{"compound": "clean AlN(11-20)", "system": "neutral Ca atom on Al's site, 1.07 nm² cell", "method": "r2SCAN+rVV10", "remark": "this method missed its lab check; includes a rearrangement of the surface", "segregation energy from the fifth atomic layer to the top atomic layer, negative if favourable [eV]": -3.28, "segregation energy from the fifth atomic layer to the second atomic layer (negative if favourable) [eV]": -0.89, "fifth-to-third-layer segregation energy, negative if favourable [eV]": -0.39, "segregation energy from the fifth atomic layer to the fourth atomic layer (negative if favourable) [eV]": -0.23}
{"compound": "bare InP(111)A(2×2) slab", "system": "neutral Si atom on In's site, 1.80 nm² slab cell", "method": "RPBE//r2SCAN+rVV10", "remark": "r2SCAN+rVV10 missed its lab check; may include the trapping of the dopant's carrier", "segregation energy from the fifth atomic layer to the top atomic layer (negative if favourable) [eV]": -0.22, "fifth-to-third atomic layer segregation energy ΔE_seg (negative when energetically favored) [eV]": -0.25}